* GeH2 adsorbed on α-cristobalite SiO2(101) with 4.9 single silanols per nm², coverage 0.61 per nm², intact: r2SCAN+rVV10 (remark: at best metastable, as a reacted form is lower in r2SCAN+rVV10) shortest Ge_ads–O_surf bond distance 2.15 Å, largest-magnitude change in Ge-H bond length on adsorption (signed) -0.020 Å
* amorphous In-Ga-Zn oxide (In:Ga:Zn = 1:2:1), O atom (bonded to 1 In and 2 Ga; 3.41 Å from the defect) at an O vacancy holding one H (charge -1; as H on metal; the missing O was bonded to 1 In, 2 Ga and 1 Zn; nearest metals Zn at 1.8 Å, In at 2.2 Å, Ga at 2.4 Å, Ga at 3.1 Å and Zn at 3.4 Å): HSE06 on r2SCAN geometries (remark: such values missed their lab check; a learned potential made the glass; it may ionize in a larger cell; metals trap two of the electrons, and in HSE06 such forms are almost never as stable as charge +1) C_Q(¹⁷O) 5.31 MHz
* CO2 on a ScSi(010) surface terminated by both Sc and Si atoms (indexed with c < a < b): rev-vdW-DF2 (remark: this method missed its lab check on binding energies; the program warned about an electronic state) ΔG_ads (harmonic approximation, 200 °C, 10 Pa) -1.13 eV, ΔG_ads (harmonic approximation, 300 °C, 10 Pa) -0.88 eV, ΔG_ads (harmonic approximation, 400 °C, 10 Pa) -0.63 eV
* Ir [Fm-3m, #225], interstitial chlorine atom (Cl(i)), HCl/H2 atmosphere at 1 bar per gas, in the absence of compound formation: RPBE on rescaled r2SCAN geometries (remark: not checked against measurements; the small cell strains the interstitial, raising its energy) log₁₀ solubility of Cl (Cl/host atomic ratio) at 100 °C -129.5, log₁₀ solubility of Cl (Cl/host atomic ratio) at 400 °C -74.2, log₁₀ solubility of Cl (Cl/host atomic ratio) at 800 °C -48.6